We ran DFT (r2SCAN) on NbO$_{10}$Ta$_{2}$V (Pm) (uniaxial [100] strain of +3%) (remark: doubtful) and found that its E(ε) − E(0) is 6.616 meV atom⁻¹.

We ran MACE-MPA-0 (machine-learned potential) on WC-type NbN (P-6m2) (+1% uniaxial strain along [0001]) and found that its E(ε) − E(0) is 2.200 meV atom⁻¹ and its σ (uniaxial, tension positive) is 6.453 GPa.

When Cu$_{2}$InO$_{4}$Sc (C2/m) (ε$_{biax}$ = +1% in the (010) plane) is calculated with MACE-MPA-0 (machine-learned potential), the E(ε) − E(0) is 2.056 meV atom⁻¹ and the average in-plane normal stress (+ tensile, − compressive) is 2.372 GPa.

We ran rigid-ion Morse (force field) on O$_{6}$SnTi$_{2}$ (C2) (ε$_{biax}$ = +1% in the (001) plane) (remark: doubtful: this method may have relaxed the cell to another structure than the given one) and found that its E(ε) − E(0) is 0.804 meV atom⁻¹ and its average in-plane normal stress (+ tensile, − compressive) is 0.622 GPa.

When Cs$_{2}$FH (R$\bar{3}$m) (uniaxial [0001] strain of -1.2%) is calculated with DFT (LDA), the E(ε) − E(0) is 0.247 meV atom⁻¹ and the σ (uniaxial, tension positive) is -0.246 GPa.

We ran GFN1-xTB (tight binding) on MoSe$_{4}$W (Pmma) (+3% (100) biaxial strain, out-of-plane dimension fixed) and found that its E(ε) − E(0) is 18.57 meV atom⁻¹ and its average in-plane normal stress (+ tensile, − compressive) is 4.836 GPa.

When HfZr2TiO8 (Pm) (-1.5% biaxial strain in the (010) plane) is calculated with DFT (PBE), the E(ε) − E(0) is 5.674 meV atom⁻¹ and the average in-plane normal stress (+ tensile, − compressive) is -5.081 GPa.

When siderite (FeCO3) (R-3c) (+1% biaxial strain in the (11-20) plane) is calculated with SevenNet-0 (machine-learned potential), the E(ε) − E(0) is 0.871 meV atom⁻¹ and the average in-plane normal stress (+ tensile, − compressive) is 1.353 GPa.